Computed values

r2SCAN molecular dynamics run on Si(111), with one H on each top Si atom, then modified (added HF: 5.2 per nm²), recoil ejection of F from the surface, kick along the outward normal to the F atom, which has 1 F-Si bond to the surface and is outermost, 1.15 nm² cell at 0 K, one trajectory after a recoil of 8.741 eV finished: outward z-displacement of F at time 71.68 fs = 3.53 Å
r2SCAN molecular dynamics run on clean Al(111) surface after addition of 29.0 F/nm², recoil ejection of F from the surface, kick along the outward normal to the F atom, which has 2 F-Al bonds to the surface and is outermost, 0.83 nm² cell at 0 K, one trajectory after a recoil of 10.41 eV (remark: the fragment may still share charge with the slab where its flight was stopped) finished: outward z-displacement of F at time 5.35 fs = 0.54 Å, outward z-displacement of F at time 11.3 fs = 1.07 Å, outward z-displacement of F at time 16.98 fs = 1.51 Å, outward z-displacement of F at time 24.87 fs = 2.04 Å, outward z-displacement of F at time 34.03 fs = 2.57 Å, outward z-displacement of F at time 42.61 fs = 3.01 Å
r2SCAN molecular dynamics run on m-ZrO₂(1̄11) surface, modified from bare by replacing O with 2 F (0.8 nm⁻²), recoil ejection of F from the surface, kick along the outward normal to the F atom, which has 2 F-Zr bonds to the surface and lies 0.18 Å below the highest atom, 1.33 nm² cell at 0 K, one trajectory after a recoil of 8.194 eV (remark: the fragment may still share charge with the slab where its flight was stopped) finished: outward z-displacement of F at time 6.01 fs = 0.54 Å, outward z-displacement of F at time 12.57 fs = 1.07 Å, outward z-displacement of F at time 18.66 fs = 1.52 Å, outward z-displacement of F at time 26.87 fs = 2.05 Å, outward z-displacement of F at time 36.12 fs = 2.58 Å, outward z-displacement of F at time 44.61 fs = 3.02 Å
r2SCAN molecular dynamics run on initially bare W(110), then modified (added F: 21.2 per nm²), recoil ejection of F from the surface, kick along the outward normal to the F atom, which has 1 F-W bond to the surface and is outermost, 0.85 nm² cell at 0 K, one trajectory after a recoil of 6.779 eV finished: outward z-displacement of F at time 6.86 fs = 0.53 Å, outward z-displacement of F at time 15.55 fs = 1.06 Å, outward z-displacement of F at time 27.18 fs = 1.58 Å, outward z-displacement of F at time 39.39 fs = 2.02 Å, outward z-displacement of F at time 56.79 fs = 2.55 Å